First-principles data

We ran r2SCAN on Cd substituting for Ti in Ruddlesden-Popper Sr2TiO4 (I4/mmm) (1 in 5) and found that its lattice constant a is 3.933 Å, its lattice constant c is 12.62 Å, its mean distance from the doped site to its 6 nearest neighbours is 2.107 Å and its change in volume per atom is 2.584 %.
When a (110) slab of AgAuCaSr (about 8 Å thick, with Hg for the outermost Ag) is calculated with PBEsol, the work function is 2.90 eV.